Q: What does PET-OMat-S+D3(BJ) (machine-learned potential) give for In2 S1 Se1 (P63mc, no. 186)?
A: The atomic volume is 27.8 A^3/atom.

Q: What does GGA-PBEsol give for the (100) surface of V8Au (I4/mmm) (8.9 Å film)?
A: The total magnetic moment per atom is 0.33 μB/atom.

Task: estimate the DFT-LDA result for H1 La1 O1 (R-3m, no. 166).
Answer: calculated widest gap in the density of states around EF 2.759 eV and calculated electronic gap between occupied and empty levels 2.759 eV

Task: estimate the r²SCAN result for As1 Cu1 Li1 Rb1 (P21/m, no. 11).
Answer: B0 25 GPa

Task: estimate the PET-OMAD-S (machine-learned potential) result for the (110) surface plane of B2 LaTl (13.9 Å film).
Answer: surface formation energy 0.60 J/m2

Task: estimate the PET-OMat-S (machine-learned potential) result for Fe5 Ga1 Ir5 Ni1 (P1, no. 1) (remark: not the ground state).
Answer: B0 175 GPa

Task: estimate the GGA-PBEsol result for a Nb(Pd) center (next to 9 Pd and 5 Ti) in Pd5 Ti3 (P4/mmm, no. 123) (1 in 20).
Answer: energy of substitution 1.96 eV

Task: estimate the HSE result for a neutral Te vacancy (site 2 of 5) in Hg6SeTe5 (Pm) (24-atom cell, from the pure elements) (remark: doubtful: it includes the strain energy of another functional's geometry).
Answer: energy of formation 1.44 eV

Task: estimate the r²SCAN result for a P(Ga) center (6-fold site) in Ca2 Ga2 O5 (Ima2, no. 46) (1 in 8).
Answer: energy of substitution 3.07 eV

Q: What does PBEsol+DMFT give for Mn1 Ni1 Pd1 (P-6m2, no. 187)?
A: The largest long-lived d-shell local moment in the paramagnetic state is 3.761 Bohr magnetons and the largest equal-time local magnetic moment of any d shell is 3.874 Bohr magnetons.

Q: What does HSE12s give for La4 Mn1 O1 S6 (P63mc, no. 186) (remark: not the ground state)?
A: The calculated widest gap in the density of states around EF is 3.385 eV, the calculated electronic gap between occupied and empty levels is 3.385 eV and the largest single-site spin moment (m_max) is 4.595 Bohr magnetons.

Q: What does PET-MAD-S 1.6 (machine-learned potential) give for an Y(Mg)⁰ center (4-fold site) in Cu2 Mg4 Y1 (R-3m, no. 166) (28-atom cell, from the pure elements)?
A: The energy of formation is 0.44 eV.

Task: estimate the GGA-PBEsol result for an Ag(Rh) center (11-fold site) in Rh5 Si1 Zr1 (P4/mmm, no. 123) (1 in 20).
Answer: energy of substitution 0.73 eV

Task: estimate the GGA-PBEsol result for Hf2 Ru1 Si2 (P4/mbm, no. 127).
Answer: DOS near EF (about ±0.2 eV) 0.344 states/eV per atom, G_VRH 96.32 GPa, Hill Young's modulus EH 247.3 GPa, elastic constant C11 286.0 GPa, elastic constant C12 190.9 GPa and elastic constant C13 123.7 GPa

Q: What does HSE give for Al substituting for Pt in Mg2PtSn (P4/mmm) (1 in 8)?
A: The DOS near EF (about ±0.4 eV) is 0.284 states/eV per atom.

Q: What does r²SCAN give for the (110) surface plane of Ag1 Au4 (C2/m, no. 12) (10.3 Å film)?
A: The surface formation energy is 1.12 J/m2.

Task: estimate the r²SCAN result for a Ta(Cu) center in 3R-CuAlO2 (6.25% Ta) (remark: doubtful).
Answer: largest single-site spin moment (m_max) 0.586 Bohr magnetons

Task: estimate the r²SCAN result for a Sb(Sn) center in Cu2 Hg1 Sn1 Te4 (I-42m, no. 121) (1 in 4).
Answer: calculated electronic gap between occupied and empty levels 0.000 eV

Task: estimate the GGA-PBEsol result for a H(O) center (site 2 of 2) in a sheet of Cl2 Mo1 O2 (1 in 8) (remark: doubtful).
Answer: work function Φ 6.00 eV

Q: What does r2SCAN+rVV10 give for Ca1 Co2 P1 Si1 (I4mm, no. 107)?
A: The atomic volume is 14.0 A^3/atom.

Q: What does r²SCAN give for a V(Al)⁰ center (next to 3 Al, 12 Fe and 1 Nb) in Al3 Fe8 Nb1 (P3m1, no. 156) (36-atom cell, from the pure elements)?
A: The energy of formation is 3.48 eV.

Task: estimate the SCAN+rVV10 result for a Zn(Al) center (next to 4 Co and 4 Ti) in Al4 Co2 Ta1 Ti1 (P4mm, no. 99) (12.5% Zn).
Answer: DOS near EF (about ±0.4 eV) 0.641 states/eV per atom

Task: estimate the HSE result for the (101) surface plane of Bi4 Pd1 Rh1 (P4/mmm, no. 123) (15.4 Å film).
Answer: calculated Eg 0.00 eV

Task: estimate the GGA-PBEsol result for Ba2YbReO6 (Fm-3m).
Answer: DOS near EF (about ±0.4 eV) 0.843 states/eV per atom